First-principles data

Within r2SCAN+U+rVV10, inverse spinel Al2NiO4 (Imma) (temperature: 300) is found to have a four-phonon scattering fraction for heat-carrying modes at room temperature from the Boltzmann transport equation with r2SCAN+U of 2.4 % and a phonon mean free path at 50% cumulative lattice thermal conductivity at room temperature (BTE, r2SCAN+U) of 139.8 nm.
Within r2SCAN+U, HfNiSi2O7 (C2) (temperature: 300) is found to have a four-phonon scattering fraction for heat-carrying modes at room temperature from the Boltzmann transport equation with r2SCAN+U of 20.0 % and a phonon mean free path at 50% cumulative lattice thermal conductivity at room temperature (BTE, r2SCAN+U) of 22.4 nm.
Mo4CoMgO8 (F-43m) (temperature: 300) was studied in r2SCAN+U, where its four-phonon scattering fraction for heat-carrying modes at room temperature from the Boltzmann transport equation with r2SCAN+U equals 26.0 % and its phonon mean free path at 50% cumulative lattice thermal conductivity at room temperature (BTE, r2SCAN+U) equals 119.6 nm.
CuLuO3 (Pnma) was studied in r2SCAN+U, where its four-phonon scattering fraction for heat-carrying modes at room temperature from the Boltzmann transport equation with r2SCAN+U equals 5.3 %.